Calculated properties

Compound & Symmetry & System & Theory & Result \\
\hline
NbSnS$_2$Se$_2$ & P$\bar{6}$m2 & under 2 GPa pressure & PBEsol+DMFT & largest persistent d-electron local moment in the paramagnet 0.257 μ_B; largest instantaneous d-electron local moment 1.699 μ_B; quasiparticle mass enhancement 1.133 \\
MgTa2O6 & C2/m & - & SevenNet-l3i5 (machine-learned potential) & ΔE$_f$ -2.80 eV per atom \\